Computed values

compound, symmetry, theory, result
PtTmGe₂, "Immm, no. 71", r2SCAN meta-GGA, interband ε2 (0.5 eV) 32; interband ε2 (0.75 eV) 25; interband ε2 (1 eV) 23; interband ε2 (1.25 eV) 16; interband ε2 (1.5 eV) 18; interband ε2 (2 eV) 19
InZn₂Pd₄Zr, "P4/mmm, no. 123", r2SCAN meta-GGA, interband ε2 (0.5 eV) 44; interband ε2 (0.75 eV) 29; interband ε2 (1 eV) 24; interband ε2 (1.25 eV) 18; interband ε2 (1.5 eV) 15; interband ε2 (2 eV) 11
LaYPt10, Pmmm, r2SCAN meta-GGA, interband ε2 (0.5 eV) 59; interband ε2 (0.75 eV) 41; interband ε2 (1 eV) 52; interband ε2 (1.25 eV) 39; interband ε2 (1.5 eV) 30; interband ε2 (2 eV) 24
PtMg₃Y₃Ge₂, "P6̄2m, no. 189", r2SCAN meta-GGA, interband ε2 (0.5 eV) 23; interband ε2 (0.75 eV) 24; interband ε2 (1 eV) 28; interband ε2 (1.25 eV) 18; interband ε2 (1.5 eV) 18; interband ε2 (2 eV) 20
Ga₈PdZr₂, "P4/mmm, no. 123", r2SCAN meta-GGA, interband ε2 (0.5 eV) 113; interband ε2 (0.75 eV) 60; interband ε2 (1 eV) 40; interband ε2 (1.25 eV) 32; interband ε2 (1.5 eV) 27; interband ε2 (2 eV) 21
RuCoCaSi₂, "I4̄m2, no. 119", r2SCAN meta-GGA, interband ε2 (0.5 eV) 29; interband ε2 (0.75 eV) 24; interband ε2 (1 eV) 22; interband ε2 (1.25 eV) 17; interband ε2 (1.5 eV) 19; interband ε2 (2 eV) 14
InAgHf, "Pmmn, no. 59", r2SCAN meta-GGA, interband ε2 (3 eV) 14; interband ε2 (5 eV) 7.1
La2Pd4AgSn3, P-4m2, r2SCAN meta-GGA, interband ε2 (3 eV) 8.8; interband ε2 (5 eV) 6.5